First-principles data

According to r²SCAN, the Ba2Ag(100) surface (I4/mmm) (d_slab = 12.2 Å) has a computed band gap of 0.00 eV. When bulk PbSnS2 (Pnma) is measured, the optical gap is 1.05 eV. According to HSE06, the PbSnS2(010) surface (C2/m) (d_slab = 4.1 Å) has a computed band gap of 2.08 eV. At the PBEsol level, Cd2Sn2BiSb3 (C2) shows a computed band gap of 0.00 eV. According to PBEsol, the Hf4BiAsP2(11-20) surface (P-6m2) (d_slab = 7.5 Å) has a computed band gap of 0.00 eV. At the r²SCAN level, a nanosheet of SnZnSe2 (P6_3mc) (1 ML) shows a computed band gap of 1.54 eV. At the HSE06 level, the (100) surface of V5Al (Cmmm) (4.3 Å film) shows a computed band gap of 0.00 eV. According to HSEsol, Pb8SeS5Te2 (Fmm2) (remark: doubtful: the cell's symmetry or starting geometry may have kept it from a lower structure) has a computed band gap of 0.88 eV. At the HSE12s level, Sr2IrCd2 (C2/m) shows a computed band gap of 0.00 eV.